First-principles data

Task: estimate the rVV10 result for SiHBr3 [P63].
Answer: electron band mass 0.77 m0

Task: estimate the HSE06+D3 result for nitrogen (N) [Cmcm] (at a pressure of 1.5 GPa).
Answer: electron band mass 1.74 m0

Task: estimate the DFT-r2SCAN result for Bi2CN2O2 [P-3m1].
Answer: electron band mass 0.67 m0

Task: estimate the DFT (LDA) result for C14H16Cl2N2O6 [P-1] (at 4 GPa) (remark: doubtful).
Answer: electron band mass 6.06 m0

Q: What does DFT-PBEsol give for ordered Mg0.8Zn0.2S [R3m]?
A: The electron band mass is 0.23 m0.

Q: What does DFT-PBEsol give for YAl3B4O12 [R32] (at a pressure of 16 GPa)?
A: The electron band mass is 1.66 m0.

In the lab, unstrained C (diamond, Fd-3m) shows an electron mass of 0.386 m_e (single crystal, conductivity, time-resolved cyclotron resonance).
Task: estimate the mBJ result for C [C2/m] (+0.5% uniaxial strain along [100]).
Answer: electron band mass 0.46 m0

In the lab, SnO2 (P42/mnm) shows an electron mass of 0.3 m_e (density-of-states).
Q: What does DFT (LDA) give for anatase-type tin dioxide [I41/amd]?
A: The electron band mass is 0.22 m0.

Q: What does DFT-HSE06 give for ordered K0.5Na0.5SrCl3 [R3] (biaxial ε∥ = -0.8%, (10-10) plane)?
A: The electron band mass is 0.44 m0.

Task: estimate the DFT-PBEsol result for Ga5N3As2 [C2].
Answer: electron band mass 0.06 m0

Task: estimate the DFT-PBEsol result for ordered YAl0.25In0.75O3 [P-1].
Answer: electron band mass 0.41 m0

Task: estimate the DFT-PBEsol result for BaZrO3 [I4/mcm].
Answer: electron band mass 0.52 m0

Task: estimate the DFT-r2SCAN result for UCdO4 [R-3m] (+4.5% biaxial strain in the (0001) plane, other dimensions held) (remark: doubtful: the result may have an error that comes from the set-up or the analysis).
Answer: electron band mass 4.01 m0

Q: What does DFT-PBEsol give for BaPb3O4 [Cmmm] (remark: doubtful: the gap is so narrow that the bands may be inverted)?
A: The electron band mass is 0.10 m0.

Q: What does DFT-r2SCAN give for H8N2ClF [F-43m]?
A: The electron band mass is 0.44 m0.

Task: estimate the DFT-r2SCAN result for In4GaScSb6 [Pmm2].
Answer: electron band mass 0.07 m0

Task: estimate the DFT-r2SCAN result for IrSbTe [P213] (biaxial ε∥ = +2%, (111) plane) (remark: doubtful: two programs disagree under PBEsol).
Answer: electron band mass 0.72 m0

Task: estimate the mBJ result for Sn3P4 [P-43m] (+1.6% biaxial strain in the (111) plane).
Answer: electron band mass 0.27 m0

Task: estimate the DFT-HSE06 result for PbNb6O16 [Amm2] (remark: doubtful).
Answer: electron band mass 0.62 m0

Task: estimate the DFT-PBEsol result for SnAl2O4 [Cmcm].
Answer: electron band mass 0.54 m0

Q: What does vdW-DF-C09 give for RbMnSb [P4/nmm]?
A: The electron band mass is 1.47 m0.

Q: What does DFT-HSE06 give for Ba2Sr2Se3Te [I4/mmm] (at 6 GPa)?
A: The electron band mass is 0.35 m0.

Task: estimate the DFT-r2SCAN result for Cd5ZnSSe5 [P3m1].
Answer: electron band mass 0.11 m0

Q: What does r²SCAN+D3(BJ) give for Cs2SiCl5Br [I4mm]?
A: The electron band mass is 0.64 m0.